Simulation summary

Task: estimate the r2SCAN with HSE06's shift result for melt-quenched amorphous Si₀.₅₂Al₀.₂₄B₀.₂₄O₁.₇₆ (remark: a learned potential made the glass).
Answer: calculated Tauc optical gap 6.993 eV and n (λ = 633 nm) 1.496